Simulation summary

compound  space group  case  theory  result
Pd4Mn  I4/mmm  -  PET-OMat-S (machine-learned potential)  lowest zone-center optical phonon frequency (negative if imaginary) 82.66 cm⁻¹
HgInAlTe4  I-4  -  GGA-PBEsol  enthalpy of formation -0.30 eV atom⁻¹
CdI2-type SnSe2  -  (0001) plane strained biaxially by -1.5%  SevenNet-0+D3(BJ) (machine-learned potential)  lowest zone-center optical phonon frequency (negative if imaginary) 118.7 cm⁻¹
Nb2SrLi2O7  Cmcm  (001) plane strained biaxially by +0.75%  PET-OMat-S (machine-learned potential)  strain energy per atom 0.955 meV/atom; mean in-plane stress (negative in compression) 1.577 GPa